HSE06 (partly with r2SCAN force constants) + T-matrix and Boltzmann transport predicts that As replacing Hf (AsHf) in monoclinic hafnium dioxide (q = -1, n_def = 1 × 10²⁰ cm⁻³, no scattering by free carriers) (remark: the same calculation in r2SCAN missed its lab check on dopants that give free carriers; the host's anharmonic force constants fit less well than usual) has an average inverse relaxation time for phonon-defect scattering at 1.5 THz (mass term only) of 0.36 ns⁻¹, an average inverse relaxation time for phonon-defect scattering at 2 THz (mass term only) of 1.2 ns⁻¹, an average inverse relaxation time for phonon-defect scattering at 3 THz (mass term only) of 7.9 ns⁻¹, an average inverse relaxation time for phonon-defect scattering at 4 THz (mass term only) of 29 ns⁻¹, an average inverse relaxation time for phonon-defect scattering at 6 THz (mass term only) of 43 ns⁻¹ and an average inverse relaxation time for phonon-defect scattering at 8 THz (mass term only) of 43 ns⁻¹. r2SCAN + T-matrix and Boltzmann transport gives F replacing N (FN) in wurtzite gallium mononitride (q = +2, n_def = 1 × 10²⁰ cm⁻³, no scattering by free carriers) (remark: this method missed its lab check on dopants that give free carriers) an average inverse relaxation time for phonon-defect scattering at 1 THz (mass term only) of 0.00022 ns⁻¹, an average inverse relaxation time for phonon-defect scattering at 1.5 THz (mass term only) of 0.0011 ns⁻¹, an average inverse relaxation time for phonon-defect scattering at 2 THz (mass term only) of 0.0035 ns⁻¹, an average inverse relaxation time for phonon-defect scattering at 3 THz (mass term only) of 0.018 ns⁻¹, an average inverse relaxation time for phonon-defect scattering at 4 THz (mass term only) of 0.072 ns⁻¹ and an average inverse relaxation time for phonon-defect scattering at 6 THz (mass term only) of 0.11 ns⁻¹. r2SCAN + T-matrix and Boltzmann transport predicts that Sb on B's site in cubic BAs in F-43m (neutral, 1e20 defects/cm³) (remark: this method missed its lab check; rough, as its electronic state depends on the k-points; rough, as an atom is too loosely held to be harmonic) has an average inverse relaxation time for phonon-defect scattering at 1.5 THz (mass term only) of 0.64 ns⁻¹, an average inverse relaxation time for phonon-defect scattering at 2 THz (mass term only) of 2.7 ns⁻¹, an average inverse relaxation time for phonon-defect scattering at 3 THz (mass term only) of 39 ns⁻¹, an average inverse relaxation time for phonon-defect scattering at 4 THz (mass term only) of 130 ns⁻¹, an average inverse relaxation time for phonon-defect scattering at 6 THz (mass term only) of 36 ns⁻¹ and an average inverse relaxation time for phonon-defect scattering at 8 THz (mass term only) of 52 ns⁻¹. PBEsol (partly with r2SCAN force constants) + T-matrix and Boltzmann transport gives Sn replacing C (SnC) in 4H-carborundum (4H, hex. C site, net charge +2, 1E+20 defects/cc, excl. free-carrier scattering) (remark: the same calculation in r2SCAN missed its lab check on dopants that give free carriers; rough, as its electronic state depends on the k-points; the force constants are rough; sensitive to a small gap between the defect's levels) an average inverse relaxation time for phonon-defect scattering at 2 THz (mass term only) of 1.6 ns⁻¹, an average inverse relaxation time for phonon-defect scattering at 3 THz (mass term only) of 13 ns⁻¹, an average inverse relaxation time for phonon-defect scattering at 4 THz (mass term only) of 110 ns⁻¹, an average inverse relaxation time for phonon-defect scattering at 6 THz (mass term only) of 220 ns⁻¹, an average inverse relaxation time for phonon-defect scattering at 8 THz (mass term only) of 70 ns⁻¹ and an average inverse relaxation time for phonon-defect scattering at 12 THz (mass term only) of 83 ns⁻¹. HSE06 (partly with r2SCAN force constants) + T-matrix and Boltzmann transport gives F replacing O (FO) in bixbyite indium sesquioxide (q = +1, n_def = 1 × 10²⁰ cm⁻³, no scattering by free carriers) (remark: the same calculation in r2SCAN missed its lab check on dopants that give free carriers; the change in the bonds probably reaches beyond the atoms calculated) an average inverse relaxation time for phonon-defect scattering at 0.5 THz (mass term only) of 9.8e-06 ns⁻¹, an average inverse relaxation time for phonon-defect scattering at 1 THz (mass term only) of 0.00015 ns⁻¹, an average inverse relaxation time for phonon-defect scattering at 1.5 THz (mass term only) of 0.00073 ns⁻¹, an average inverse relaxation time for phonon-defect scattering at 2 THz (mass term only) of 0.0022 ns⁻¹, an average inverse relaxation time for phonon-defect scattering at 3 THz (mass term only) of 0.0084 ns⁻¹ and an average inverse relaxation time for phonon-defect scattering at 4 THz (mass term only) of 0.010 ns⁻¹. r2SCAN + T-matrix and Boltzmann transport predicts that Ru replacing Al (RuAl) in corundum (aluminium oxide) (q = -1, n_def = 1 × 10²⁰ cm⁻³, no scattering by free carriers) (remark: this method missed its lab check on dopants that give free carriers) has an average inverse relaxation time for phonon-defect scattering at 2 THz (mass term only) of 0.68 ns⁻¹, an average inverse relaxation time for phonon-defect scattering at 3 THz (mass term only) of 5.4 ns⁻¹, an average inverse relaxation time for phonon-defect scattering at 4 THz (mass term only) of 38 ns⁻¹, an average inverse relaxation time for phonon-defect scattering at 6 THz (mass term only) of 200 ns⁻¹, an average inverse relaxation time for phonon-defect scattering at 8 THz (mass term only) of 82 ns⁻¹ and an average inverse relaxation time for phonon-defect scattering at 12 THz (mass term only) of 42 ns⁻¹. HSE06 (partly with r2SCAN force constants) + T-matrix and Boltzmann transport gives Be replacing In (BeIn) in cubic indium monophosphide in F-43m (q = -1, n_def = 1 × 10²⁰ cm⁻³, no scattering by free carriers) (remark: the same calculation in r2SCAN missed its lab check on dopants that give free carriers) an average inverse relaxation time for phonon-defect scattering at 0.5 THz (mass term only) of 0.037 ns⁻¹, an average inverse relaxation time for phonon-defect scattering at 1 THz (mass term only) of 0.62 ns⁻¹, an average inverse relaxation time for phonon-defect scattering at 1.5 THz (mass term only) of 3.6 ns⁻¹, an average inverse relaxation time for phonon-defect scattering at 2 THz (mass term only) of 14 ns⁻¹ and an average inverse relaxation time for phonon-defect scattering at 3 THz (mass term only) of 72 ns⁻¹. r2SCAN + T-matrix and Boltzmann transport gives vanadium replacing Ga in cubic gallium monoarsenide (neutral charge state, spin moment 2 μB, defect density 1×10²⁰ cm⁻³) (remark: this method missed its lab check; leaves out scattering by the defect's spin or reorientation) an average inverse relaxation time for phonon-defect scattering at 0.5 THz (mass term only) of 0.00079 ns⁻¹, an average inverse relaxation time for phonon-defect scattering at 1 THz (mass term only) of 0.015 ns⁻¹, an average inverse relaxation time for phonon-defect scattering at 1.5 THz (mass term only) of 0.11 ns⁻¹, an average inverse relaxation time for phonon-defect scattering at 2 THz (mass term only) of 0.81 ns⁻¹, an average inverse relaxation time for phonon-defect scattering at 3 THz (mass term only) of 3.9 ns⁻¹ and an average inverse relaxation time for phonon-defect scattering at 4 THz (mass term only) of 0.63 ns⁻¹. HSE06 (partly with r2SCAN force constants) + T-matrix and Boltzmann transport gives Sb on Al's site in zinc-blende AlP in F-43m (neutral, 1e20 defects/cm³) (remark: the same calculation in r2SCAN missed its lab check; from a small supercell, whose images affect the defect strongly; rough, as an atom is too loosely held to be harmonic; the force constants are rough) an average inverse relaxation time for phonon-defect scattering at 1 THz (mass term only) of 0.52 ns⁻¹, an average inverse relaxation time for phonon-defect scattering at 1.5 THz (mass term only) of 4.2 ns⁻¹, an average inverse relaxation time for phonon-defect scattering at 2 THz (mass term only) of 30 ns⁻¹, an average inverse relaxation time for phonon-defect scattering at 3 THz (mass term only) of 200 ns⁻¹, an average inverse relaxation time for phonon-defect scattering at 4 THz (mass term only) of 70 ns⁻¹ and an average inverse relaxation time for phonon-defect scattering at 6 THz (mass term only) of 56 ns⁻¹. PBEsol (partly with r2SCAN force constants) + T-matrix and Boltzmann transport predicts that C on Al's site in zinc-blende AlAs in F-43m (charge +1, no free-carrier scattering, 1e20 defects/cm³) (remark: the same calculation in r2SCAN missed its lab check on dopants that give free carriers) has an average inverse relaxation time for phonon-defect scattering at 0.5 THz (mass term only) of 0.00078 ns⁻¹, an average inverse relaxation time for phonon-defect scattering at 1 THz (mass term only) of 0.014 ns⁻¹, an average inverse relaxation time for phonon-defect scattering at 1.5 THz (mass term only) of 0.088 ns⁻¹, an average inverse relaxation time for phonon-defect scattering at 2 THz (mass term only) of 0.47 ns⁻¹, an average inverse relaxation time for phonon-defect scattering at 3 THz (mass term only) of 3.9 ns⁻¹ and an average inverse relaxation time for phonon-defect scattering at 4 THz (mass term only) of 4.8 ns⁻¹. r2SCAN + T-matrix and Boltzmann transport gives Li replacing In (LiIn) in IGZO in R3m (ordered cell, defect charge -2, defect density 1e20 cm⁻³, scattering by free carriers not included) (remark: this method missed its lab check on dopants that give free carriers; the real, disordered material conducts heat much less well; rough, as an atom is too loosely held to be harmonic) an average inverse relaxation time for phonon-defect scattering at 0.5 THz (mass term only) of 0.013 ns⁻¹, an average inverse relaxation time for phonon-defect scattering at 1 THz (mass term only) of 0.19 ns⁻¹, an average inverse relaxation time for phonon-defect scattering at 1.5 THz (mass term only) of 0.91 ns⁻¹, an average inverse relaxation time for phonon-defect scattering at 2 THz (mass term only) of 1.9 ns⁻¹, an average inverse relaxation time for phonon-defect scattering at 3 THz (mass term only) of 13 ns⁻¹ and an average inverse relaxation time for phonon-defect scattering at 4 THz (mass term only) of 32 ns⁻¹. PBEsol (partly with r2SCAN force constants) + T-matrix and Boltzmann transport predicts that Al replacing In (AlIn) in cubic indium monoarsenide in F-43m (charge q = 0, n_def = 1×10²⁰ cm⁻³) (remark: the same calculation in r2SCAN missed its lab check; the host's gap nearly or wholly closes in this functional) has an average inverse relaxation time for phonon-defect scattering at 0.5 THz (mass term only) of 0.042 ns⁻¹, an average inverse relaxation time for phonon-defect scattering at 1 THz (mass term only) of 0.98 ns⁻¹, an average inverse relaxation time for phonon-defect scattering at 1.5 THz (mass term only) of 14 ns⁻¹ and an average inverse relaxation time for phonon-defect scattering at 2 THz (mass term only) of 34 ns⁻¹.